Simulation summary

BeO$_2$ (beryllium oxide) in Pa$\bar{3}$, +2% biaxial strain in the (001) plane, other dimensions held by r2SCAN → calculated smallest direct gap 4.943 eV
SrCu$_2$O$_2$ (strontium copper oxide) in I4$_1$/amd, +1.5% biaxial strain in the (001) plane by r2SCAN → energy relative to the unstrained cell 1.589 meV/atom, mean in-plane stress, positive in tension 1.350 GPa
BaZrV$_2$O$_8$ (barium zirconium vanadium oxide) in P$\bar{3}$m1 by HISS+SOC → bulk modulus 72 GPa
B3 MgTe, -3.6% uniaxial strain along [001], other dimensions held by LDA → energy relative to the unstrained cell 6.490 meV/atom, uniaxial stress, positive in tension -1.787 GPa
LiYSe$_2$ (lithium yttrium selenide) in R3m by SG4 → energy of formation -1.63 eV per atom
IrNiCu intermetallic in I4mm, at 10 GPa by r2SCAN → lattice constant a 2.602 Å, lattice constant c 10.40 Å, density 14.83 g/cm³, mean distance to the nearest neighbour 2.481 Å, shortest distance from Cu to its first shell of neighbours 2.467 Å, longest distance from Cu to its first shell of neighbours 2.610 Å
PdAg$_5$ intermetallic in Cmmm by LDA → calculated band gap 0.00 eV
Cd3HgTe4 in Amm2 by PET-MAD-S 1.6 (machine-learned potential) → highest zone-centre vibration of the computed cell 151.0 cm⁻¹, energy of mixing from CdTe and HgTe in the P42/mnm structure 2.375 meV/atom
TiFeMo intermetallic in Imma by PBEsol → elastic Debye temperature 407.6 K
Si$_2$CGe in P3m1 by r2SCAN → density of states within about 0.4 eV of the Fermi level 0.145 states/eV per atom
Ti$_4$AlSb (titanium aluminum antimonide) in P$\bar{1}$ by r2SCAN → lattice constant a 3.711 Å, lattice constant b 5.112 Å, lattice constant c 6.207 Å, density 5.436 g/cm³, mean distance to the nearest neighbour 2.821 Å, mean distance from Sb to its 12 nearest neighbours 2.940 Å
MoPd$_4$ intermetallic in I4/m, +2% biaxial strain in the (001) plane by HSE06 (remark: without LO-TO splitting) → top optical phonon 213 cm⁻¹